First-principles data

Cs2ClBr (space group R-3m), (10-10) surface, 7.4 Å film by PBE => ionization energy 5.04 eV
zinc-blende GaAs (space group F-43m), (110) surface, 22.4 Å film by LDA => ionization energy 5.08 eV; vs expt.: ionisation energy 5.4 eV (single crystal, (110) face, cleaved surface, photoelectric yield spectra)